Simulation summary

Nb$_{3}$B$_{3}$C in Cmcm, No. 63 was studied in phonons alone in r²SCAN, at 300 K, where its mean free path of electrons at 300 K in r2SCAN, with any correction for spin-orbit coupling equals 8.0 nm and its phonon-limited resistivity at 300 K in r2SCAN, with any correction for spin-orbit coupling equals 29.77 μΩ cm.

YZr$_{2}$N$_{3}$ in I4/mmm, No. 139 was studied in phonons alone in r²SCAN, at 300 K, where its mean free path of electrons at 300 K in r2SCAN, with any correction for spin-orbit coupling equals 5.2 nm and its phonon-limited resistivity at 300 K equals 22.60 μΩ cm.

MgPd$_{2}$Pt$_{5}$ in I4/mmm, No. 139 was studied in the Boltzmann equation for a metal (on r²SCAN's electron-phonon coupling, with PBEsol's spin-orbit correction), where its mean free path of electrons at 300 K in r2SCAN, with any correction for spin-orbit coupling equals 5.7 nm, its phonon-limited resistivity at 300 K in r2SCAN, with any correction for spin-orbit coupling equals 23.02 μΩ cm, its resistivity at 300 K of a square wire 8 nm wide in r2SCAN, with any correction for spin-orbit coupling equals 31.4 μΩ cm, its Drude lifetime of the electrons at 300 K equals 12.9 fs, its ratio of the highest to the lowest resistivity by direction in r2SCAN, with any correction for spin-orbit coupling equals 1.85 and its phonon-limited resistivity at 300 K along the best direction in r2SCAN, with any correction for spin-orbit coupling equals 19.50 μΩ cm.

Within phonons alone in r²SCAN, at 300 K, Sc$_{5}$ZrN$_{4}$ in C2/m, No. 12 is found to have a mean free path of electrons at 300 K in r2SCAN, with any correction for spin-orbit coupling of 7.7 nm and a phonon-limited resistivity at 300 K of 35.30 μΩ cm.

Within the Boltzmann equation for a metal (on r²SCAN's electron-phonon coupling, with PBEsol's spin-orbit correction), TaNbSe in P4/nmm, No. 129 is found to have a mean free path of electrons at 300 K in r2SCAN, with any correction for spin-orbit coupling of 3.1 nm, a phonon-limited resistivity at 300 K in r2SCAN, with any correction for spin-orbit coupling of 104.52 μΩ cm, a resistivity at 300 K of a square wire 8 nm wide in r2SCAN, with any correction for spin-orbit coupling of 109.6 μΩ cm, a Drude lifetime of the electrons at 300 K in r2SCAN, with any correction for spin-orbit coupling of 5.6 fs, a ratio of the highest to the lowest resistivity by direction of 3.36 and a phonon-limited resistivity at 300 K along the best direction of 80.06 μΩ cm.

AcPtAl3 in I4mm was studied in the Boltzmann equation for a metal (on r²SCAN's electron-phonon coupling, with PBEsol's spin-orbit correction), where its mean free path of electrons at 300 K in r2SCAN, with any correction for spin-orbit coupling equals 6.8 nm, its phonon-limited resistivity at 300 K in r2SCAN, with any correction for spin-orbit coupling equals 25.99 μΩ cm, its resistivity at 300 K of a square wire 8 nm wide in r2SCAN, with any correction for spin-orbit coupling equals 40.8 μΩ cm, its Drude lifetime of the electrons at 300 K in r2SCAN, with any correction for spin-orbit coupling equals 9.9 fs, its ratio of the highest to the lowest resistivity by direction equals 1.48 and its phonon-limited resistivity at 300 K along the best direction equals 23.18 μΩ cm.

Within phonons alone in r²SCAN, at 300 K, Y$_{2}$NiZnSi$_{2}$ in Pmm2, No. 25 is found to have a mean free path of electrons at 300 K in r2SCAN, with any correction for spin-orbit coupling of 5.9 nm and a phonon-limited resistivity at 300 K of 30.31 μΩ cm.

Within phonons alone in r²SCAN, at 300 K, NiSi2 in Fm-3m is found to have a mean free path of electrons at 300 K in r2SCAN, with any correction for spin-orbit coupling of 14.0 nm and a phonon-limited resistivity at 300 K in r2SCAN, with any correction for spin-orbit coupling of 11.69 μΩ cm.

Sr$_{2}$PtAs$_{2}$ in C2/m, No. 12 was studied in the Boltzmann equation for a metal (on r²SCAN's electron-phonon coupling, with PBEsol's spin-orbit correction), where its mean free path of electrons at 300 K in r2SCAN, with any correction for spin-orbit coupling equals 3.7 nm, its phonon-limited resistivity at 300 K in r2SCAN, with any correction for spin-orbit coupling equals 104.40 μΩ cm, its resistivity at 300 K of a square wire 8 nm wide in r2SCAN, with any correction for spin-orbit coupling equals 47.8 μΩ cm, its Drude lifetime of the electrons at 300 K in r2SCAN, with any correction for spin-orbit coupling equals 8.4 fs, its ratio of the highest to the lowest resistivity by direction equals 31.06 and its phonon-limited resistivity at 300 K along the best direction equals 41.53 μΩ cm.

Within phonons alone in r²SCAN, at 300 K, Nd$_{3}$ZnO in Cmcm, No. 63 is found to have a mean free path of electrons at 300 K in r2SCAN, with any correction for spin-orbit coupling of 2.6 nm and a phonon-limited resistivity at 300 K in r2SCAN, with any correction for spin-orbit coupling of 91.34 μΩ cm.

A15 V$_{3}$Sb in Pm$\bar{3}$n, No. 223 was studied in the Boltzmann equation for a metal (on r²SCAN's electron-phonon coupling, with PBEsol's spin-orbit correction), where its mean free path of electrons at 300 K in r2SCAN, with any correction for spin-orbit coupling equals 3.0 nm, its phonon-limited resistivity at 300 K in r2SCAN, with any correction for spin-orbit coupling equals 129.02 μΩ cm, its resistivity at 300 K of a square wire 8 nm wide in r2SCAN, with any correction for spin-orbit coupling equals 163.1 μΩ cm, its Drude lifetime of the electrons at 300 K equals 11.88 fs, its ratio of the highest to the lowest resistivity by direction in r2SCAN, with any correction for spin-orbit coupling equals 1.00 and its phonon-limited resistivity at 300 K along the best direction in r2SCAN, with any correction for spin-orbit coupling equals 129.02 μΩ cm.

TiTa$_{2}$C$_{2}$ in C2/c, No. 15 was studied in the Boltzmann equation for a metal (on r²SCAN's electron-phonon coupling, with PBEsol's spin-orbit correction), where its mean free path of electrons at 300 K in r2SCAN, with any correction for spin-orbit coupling equals 3.5 nm, its phonon-limited resistivity at 300 K equals 51.16 μΩ cm, its resistivity at 300 K of a square wire 8 nm wide in r2SCAN, with any correction for spin-orbit coupling equals 63.7 μΩ cm, its Drude lifetime of the electrons at 300 K in r2SCAN, with any correction for spin-orbit coupling equals 8.6 fs, its ratio of the highest to the lowest resistivity by direction in r2SCAN, with any correction for spin-orbit coupling equals 2.93 and its phonon-limited resistivity at 300 K along the best direction in r2SCAN, with any correction for spin-orbit coupling equals 29.01 μΩ cm.

Within the Boltzmann equation for a metal (on r²SCAN's electron-phonon coupling, with PBEsol's spin-orbit correction), Hf2AlC MAX phase in P63/mmc is found to have a mean free path of electrons at 300 K in r2SCAN, with any correction for spin-orbit coupling of 11.0 nm, a phonon-limited resistivity at 300 K in r2SCAN, with any correction for spin-orbit coupling of 16.46 μΩ cm, a resistivity at 300 K of a square wire 8 nm wide in r2SCAN, with any correction for spin-orbit coupling of 22.1 μΩ cm, a Drude lifetime of the electrons at 300 K in r2SCAN, with any correction for spin-orbit coupling of 16.7 fs, a ratio of the highest to the lowest resistivity by direction of 4.36 and a phonon-limited resistivity at 300 K along the best direction of 12.24 μΩ cm.

Within phonons alone in r²SCAN, at 300 K, KAg3In2 in Cmcm is found to have a mean free path of electrons at 300 K in r2SCAN, with any correction for spin-orbit coupling of 9.0 nm and a phonon-limited resistivity at 300 K in r2SCAN, with any correction for spin-orbit coupling of 36.81 μΩ cm.

Sc3SiS2 in Immm was studied in phonons alone in r²SCAN, at 300 K, where its mean free path of electrons at 300 K in r2SCAN, with any correction for spin-orbit coupling equals 11.1 nm and its phonon-limited resistivity at 300 K equals 17.27 μΩ cm.

Within the Boltzmann equation for a metal (on r²SCAN's electron-phonon coupling, with PBEsol's spin-orbit correction), Sc$_{4}$HfN$_{4}$ in I4/m, No. 87 is found to have a mean free path of electrons at 300 K in r2SCAN, with any correction for spin-orbit coupling of 9.1 nm, a phonon-limited resistivity at 300 K in r2SCAN, with any correction for spin-orbit coupling of 25.47 μΩ cm, a resistivity at 300 K of a square wire 8 nm wide in r2SCAN, with any correction for spin-orbit coupling of 46.7 μΩ cm, a Drude lifetime of the electrons at 300 K in r2SCAN, with any correction for spin-orbit coupling of 16.9 fs, a ratio of the highest to the lowest resistivity by direction in r2SCAN, with any correction for spin-orbit coupling of 1.58 and a phonon-limited resistivity at 300 K along the best direction in r2SCAN, with any correction for spin-orbit coupling of 22.34 μΩ cm.

Within the Boltzmann equation for a metal (on r²SCAN's electron-phonon coupling, with PBEsol's spin-orbit correction), TiTe3 in P21/m is found to have a mean free path of electrons at 300 K in r2SCAN, with any correction for spin-orbit coupling of 3.2 nm, a phonon-limited resistivity at 300 K in r2SCAN, with any correction for spin-orbit coupling of 104.11 μΩ cm, a resistivity at 300 K of a square wire 8 nm wide in r2SCAN, with any correction for spin-orbit coupling of 52.3 μΩ cm, a Drude lifetime of the electrons at 300 K in r2SCAN, with any correction for spin-orbit coupling of 5.1 fs, a ratio of the highest to the lowest resistivity by direction of 62.60 and a phonon-limited resistivity at 300 K along the best direction of 47.91 μΩ cm.

Zr$_{2}$MoIn in P4/mmm, No. 123 was studied in phonons alone in r²SCAN, at 300 K, where its mean free path of electrons at 300 K in r2SCAN, with any correction for spin-orbit coupling equals 5.6 nm and its phonon-limited resistivity at 300 K equals 34.82 μΩ cm.

Within the Boltzmann equation for a metal (on r²SCAN's electron-phonon coupling, with PBEsol's spin-orbit correction), In$_{4}$SbSe$_{3}$ in I4/mmm, No. 139 is found to have a mean free path of electrons at 300 K in r2SCAN, with any correction for spin-orbit coupling of 5.0 nm, a phonon-limited resistivity at 300 K in r2SCAN, with any correction for spin-orbit coupling of 34.15 μΩ cm, a resistivity at 300 K of a square wire 8 nm wide in r2SCAN, with any correction for spin-orbit coupling of 49.9 μΩ cm, a Drude lifetime of the electrons at 300 K of 4.87 fs, a ratio of the highest to the lowest resistivity by direction in r2SCAN, with any correction for spin-orbit coupling of 1.06 and a phonon-limited resistivity at 300 K along the best direction in r2SCAN, with any correction for spin-orbit coupling of 33.55 μΩ cm.

Within phonons alone in r²SCAN, at 300 K, RbY$_{3}$S$_{4}$ in P6$_{3}$/mmc, No. 194 is found to have a mean free path of electrons at 300 K in r2SCAN, with any correction for spin-orbit coupling of 3.2 nm and a phonon-limited resistivity at 300 K in r2SCAN, with any correction for spin-orbit coupling of 84.05 μΩ cm.

Mg3In in R-3m was studied in phonons alone in r²SCAN, at 300 K, where its mean free path of electrons at 300 K in r2SCAN, with any correction for spin-orbit coupling equals 12.6 nm and its phonon-limited resistivity at 300 K in r2SCAN, with any correction for spin-orbit coupling equals 10.50 μΩ cm.

Within phonons alone in r²SCAN, at 300 K, ScTiRu2 in Fm-3m is found to have a mean free path of electrons at 300 K in r2SCAN, with any correction for spin-orbit coupling of 18.3 nm and a phonon-limited resistivity at 300 K in r2SCAN, with any correction for spin-orbit coupling of 5.85 μΩ cm.

Within phonons alone in r²SCAN, at 300 K, SrCa$_{2}$Zn$_{2}$ in Cmmm, No. 65 is found to have a mean free path of electrons at 300 K in r2SCAN, with any correction for spin-orbit coupling of 8.2 nm and a phonon-limited resistivity at 300 K in r2SCAN, with any correction for spin-orbit coupling of 20.49 μΩ cm.

Within the Boltzmann equation for a metal (on r²SCAN's electron-phonon coupling, with PBEsol's spin-orbit correction), Zr$_{5}$AlPb$_{3}$ in P6$_{3}$/mcm, No. 193 is found to have a mean free path of electrons at 300 K in r2SCAN, with any correction for spin-orbit coupling of 3.3 nm, a phonon-limited resistivity at 300 K in r2SCAN, with any correction for spin-orbit coupling of 85.32 μΩ cm, a resistivity at 300 K of a square wire 8 nm wide in r2SCAN, with any correction for spin-orbit coupling of 52.3 μΩ cm, a Drude lifetime of the electrons at 300 K in r2SCAN, with any correction for spin-orbit coupling of 9.5 fs, a ratio of the highest to the lowest resistivity by direction of 3.67 and a phonon-limited resistivity at 300 K along the best direction of 43.94 μΩ cm.